Within RPBE ΔSCF on r²SCAN+rVV10 geometries, a surface Cu atom (bonded to 9 Cu, and to 2 Ge of the adsorbate; 0.2 Å above the adsorbate-free surface's top heavy atom) beside intact adsorbed Ge2H6 on clean Cu(111) (surface coverage 1.14 nm⁻²) (remark: its lab check passed, but had no case like this; partly dissociated, with a bond stretched by over 18%; at best metastable, as a reacted form is lower) is found to have a Cu 2p3/2 core-electron binding energy (CEBE) from EF on a scale anchored to one measured line of 933.18 eV and a ΔBE(Cu 2p3/2) vs. the substrate peak of 0.37 eV.

Within PBEsol ΔSCF on r²SCAN+rVV10 geometries, a surface Cu atom (bonded to O, and to Cl of the adsorbate; 0.7 Å below the adsorbate-free surface's top heavy atom; one of 3 alike) beside the adsorbed product of the step HfCl4 → HfCl3* + Cl* on clean Cu₂O(111) (surface coverage 0.81 nm⁻²) (remark: its lab check passed, but had no case like this; another termination may be more stable; the surface is metastable, as it has a lower form; its calibration, in a metal, may not carry over; the product may have lower forms; less sure, as electrons probably drifted into a level that the hole pulls down; less sure for a transition metal in a compound) is found to have an EB(Cu 2p3/2) (adsorbate-free surface E_vac = 0, calibrated to one experimental line) of 937.33 eV.